Computed values

| crystal | symmetry | case | functional | DOS near E_F (about ±0.4 eV) [states/eV per atom] |
|---|---|---|---|---|
| SnGeTe3 | P-31m, no. 162 | neutral Sn-site vacancy, 30-atom cell | HSE06 | 0.272 |
| TiAu2Sn | P4/mmm | neutral Ti-on-Sn antisite, 32-atom cell | r2SCAN | 0.741 |